HSE predicts that the (010) surface of Cu2GeO3 (Cc) (5.3 Å film) has a surface energy of 0.81 J m-2.

SevenNet-l3i5 (machine-learned potential) predicts that the (100) surface of Hg3Zn2Te5 (C2) (15.0 Å film) has a surface energy of 0.34 J m-2.

r²SCAN predicts that the (100) face of Pb3 S2 Se1 (P2₁/m, No. 11) (14.6 Å film) has a surface energy of 0.39 J m-2.

HSE predicts that the (11-20) face of Ag1 Al1 Co2 (P-6m2, No. 187) (4.0 Å film) (remark: doubtful: it includes the strain energy of another functional's geometry) has a surface energy of 1.33 J m-2.

GGA-PBEsol gives the (110) face of Mo1 Ni2 Ti3 (P4/mmm, No. 123) (4.4 Å film) a surface energy of 2.14 J m-2.

HSE predicts that the (001) surface of Sc2TiNbGe2 (P-4m2) (7.3 Å film) (remark: doubtful: it includes the strain energy of another functional's geometry) has a surface energy of 1.03 J m-2.

optB86b-vdW gives the (101) face of Bi2 Ti1 (I4/mcm, No. 140) (8.9 Å film) (remark: doubtful: it includes the strain energy of another functional's geometry) a surface energy of 0.91 J m-2.

BLYP gives the (10-10) face of Cr1 Ir2 (P-62m, No. 189) (18.5 Å film) (remark: doubtful: it includes the strain energy of another functional's geometry) a surface energy of 1.98 J m-2.

GGA-PBEsol predicts that the (11-20) face of C1 N1 Ta1 Ti1 (R3m, No. 160) (7.7 Å film) has a surface energy of 3.30 J m-2.

r2SCAN+SOC predicts that the (001) face of Ag1 Pt1 Sc1 (P4/nmm, No. 129) (8.7 Å film) (remark: doubtful: it includes the strain energy of another functional's geometry) has a surface energy of 1.53 J m-2.

GGA-PBEsol predicts that the (10-10) face of wurtzite cadmium selenide (7.5 Å film) has a surface energy of 0.29 J m-2.

r²SCAN gives the (010) face of cesium tin fluoride (Pnma, No. 62) (9.0 Å film) (remark: doubtful: it includes the strain energy of another functional's geometry) a surface energy of 0.16 J m-2.

r2SCAN+rVV10 predicts that the (010) face of C1 F1 Sr1 (C2/m, No. 12) (8.1 Å film) has a surface energy of 0.81 J m-2.

HSE predicts that the (100) face of Mo6 Ti1 (Fmmm, No. 69) (4.7 Å film) (remark: doubtful: it includes the strain energy of another functional's geometry) has a surface energy of 3.34 J m-2.

r²SCAN predicts that the (0001) face of Pd3 Se2 (R32, No. 155) (7.8 Å film) (remark: doubtful: it includes the strain energy of another functional's geometry) has a surface energy of 1.03 J m-2.

optPBE-vdW gives the (11-20) face of Ag1 Au2 Mg4 Rh1 (R-3m, No. 166) (9.1 Å film) (remark: doubtful: it includes the strain energy of another functional's geometry) a surface energy of 1.04 J m-2.

N12 gives the (010) face of Sn2 Sr1 Te3 (C2/m, No. 12) (20.5 Å film) a surface energy of 0.35 J m-2.

GGA-PBEsol predicts that the (110) face of Ba1 O8 Ru2 (C2/m, No. 12) (14.1 Å film) has a surface energy of 0.04 J m-2.

SevenNet-0 (machine-learned potential) predicts that the (10-10) face of Co3 Ru1 (P-3m1, No. 164) (6.7 Å film) has a surface energy of 2.30 J m-2.

r2SCAN+D3(BJ) predicts that the (110) face of As1 Cu4 (I4/m, No. 87) (8.2 Å film) (remark: doubtful: it includes the strain energy of another functional's geometry) has a surface energy of 0.61 J m-2.

r2SCAN+rVV10 gives the (110) face of H6 K2 Mn1 (Fm-3m, No. 225) (8.6 Å film) a surface energy of 0.30 J m-2.

HISS predicts that the (11-20) face of Ag1 Ir1 La2 (R-3m, No. 166) (4.2 Å film) (remark: doubtful: it includes the strain energy of another functional's geometry) has a surface energy of 0.86 J m-2.

LDA predicts that the (11-20) face of Cd2 Mg1 S1 Te2 (P3m1, No. 156) (4.4 Å film) (remark: doubtful: it includes the strain energy of another functional's geometry) has a surface energy of 0.35 J m-2.

GGA-PBEsol gives the (100) face of Au4 In1 Si1 (P-1, No. 2) (13.4 Å film) (remark: doubtful: the cells may differ in a second way, such as a distortion that only some of them made, so their differences needn't come from the stated change) a surface energy of 0.67 J m-2.